Calculated properties

HSE06 gives Ag on Ti's site in tetragonal SrTiO3 (I4/mcm) (charge -1, spin 1, about C1 symmetry, nucleus: Sr with 12 O at 2.60 to 2.98 Å, 3.37 Å from the atom with the most spin, mean of 4 alike) (remark: some of the distortion may be the host's own) a C_Q(⁸⁷Sr) of -8.22 MHz, an asymmetry parameter of the electric-field-gradient (EFG) tensor of 0.67, a site spin magnetisation (Voronoi-cell integration) of -0.002 electrons, a s-orbital spin population in the atom's PAW sphere of -0.001 electrons and a N_d↑ − N_d↓ in the atom's PAW sphere of -0.001 electrons.
HSE06 gives C on O's site next to Sr on Hf's site in HfZrO4 (Pc) (polar orthorhombic phase, Hf and Zr in alternate (001) planes, charge +1, spin 1/2, on the O site with 2 Hf and 2 Zr at a mean 2.19 Å, about C1 symmetry, nucleus: Sr with 7 O at 2.26 to 3.08 Å, part of the defect, 3.13 Å from the atom with the most spin) (remark: this charge is never the stable one) a C_Q(⁸⁷Sr) of 103 MHz, an asymmetry parameter of the electric-field-gradient (EFG) tensor of 0.54, a site spin magnetisation (Voronoi-cell integration) of -0.001 electrons and a N_d↑ − N_d↓ in the atom's PAW sphere of -0.001 electrons.